At the r2SCANh level, triclinic Ca3Cs3SeI8 [P1, No. 1] (dopants on nearby sites) shows a calculated largest eigenvalue gap in the neighborhood of the Fermi level of 2.925 eV and a calculated energy gap between occupied and unoccupied states of 2.925 eV.

At the vdW-DF-cx level, ZrTa2Al4 [I4/mmm] shows a DOS within ~0.2 eV of E_F of 0.329 states/eV per atom.

According to CAM-B3LYP, Cl replacing S (Cl_{S}) in rhombohedral VNa3O3S [R3c, No. 161] (on 1 of 4 sublattice sites) has a calculated energy gap between occupied and unoccupied states of 5.457 eV, a net spin magnetisation per cell of 1 Bohr magnetons and a largest atomic spin magnetic moment of 0.886 Bohr magnetons.

According to PBE0, Bi replacing Te (Bi_{Te}) (site 6 of 6) in orthorhombic CdMgTe2 [Pmm2, No. 25] (with 8.33% bismuth) (remark: doubtful) has a calculated largest eigenvalue gap in the neighborhood of the Fermi level of 1.094 eV.